Simulation summary

Q: What does PET-OMat-S (machine-learned potential) give for SnGeN$_{2}$ in No. 194?
A: The elastic constant C$_{44}$ is 110.8 GPa, the isotropic Poisson ratio (VRH) is 0.175, the longitudinal wave velocity of the polycrystalline aggregate is 6.431 km s⁻¹, the transverse wave speed c$_{T}$ in a polycrystalline solid is 4.035 km s⁻¹ and the Debye temperature derived from elastic moduli is 547.3 K.

Q: What does OFR2 give for Au$_{2}$CuVTe$_{4}$ in No. 111?
A: The formation enthalpy is -0.20 eV per atom.

Q: What does PET-OMat-S (machine-learned potential) give for CuGeP$_{2}$ in No. 122 (biaxially strained by +1% in the (001) plane)?
A: The wavenumber of the lowest-lying optical phonon at the Brillouin zone centre (negative if imaginary) is 96.14 cm⁻¹.

Task: estimate the MACE-MPA-0 (machine-learned potential) result for Sr$_{2}$PdCu in No. 160 (remark: without LO-TO splitting).
Answer: ω$_{max}$(Γ) 176 cm⁻¹